DFT results

The 24 Zn atoms in a-InGaZnO₄ model prepared by cooling at 3 K/ps (defect-free, quenched sample 4) was studied in r²SCAN (remark: not checked against measurements; a learned potential made the glass), where its standard deviation over atoms of the initial-state Zn 1s shift equals 0.28 eV, its lowest initial-state Zn 1s binding-energy shift (relative to their mean) equals -0.62 eV and its highest initial-state Zn 1s binding-energy shift (relative to their mean) equals 0.39 eV. The 18 Zn atoms in amorphous In-Ga-Zn oxide (In:Ga:Zn = 1:2:1) (defect-free, quenched sample 1) was studied in r²SCAN (remark: not checked against measurements; a learned potential made the glass), where its standard deviation over atoms of the initial-state Zn 1s shift equals 0.23 eV, its lowest initial-state Zn 1s binding-energy shift (relative to their mean) equals -0.33 eV and its highest initial-state Zn 1s binding-energy shift (relative to their mean) equals 0.54 eV. Within r²SCAN, the 24 Zn atoms in amorphous Ga-Zn-O with Ga:Zn = 2:1 (defect-free, quenched sample 1) (remark: not checked against measurements; a learned potential made the glass) is found to have a standard deviation over atoms of the initial-state Zn 1s shift of 0.28 eV, a lowest initial-state Zn 1s binding-energy shift (relative to their mean) of -0.49 eV and a highest initial-state Zn 1s binding-energy shift (relative to their mean) of 0.55 eV. Within r²SCAN, the 24 Zn atoms in amorphous In-Ga-Zn-O (In:Ga:Zn = 1:3:2) (defect-free, quenched sample 1) (remark: not checked against measurements; a learned potential made the glass) is found to have a standard deviation over atoms of the initial-state Zn 1s shift of 0.28 eV, a lowest initial-state Zn 1s binding-energy shift (relative to their mean) of -0.69 eV and a highest initial-state Zn 1s binding-energy shift (relative to their mean) of 0.42 eV.